First-principles data

Calculations on BaCuSbSe3 (P21/m) with MACE-MPA-0 (machine-learned potential) yield a bulk modulus of 32 GPa.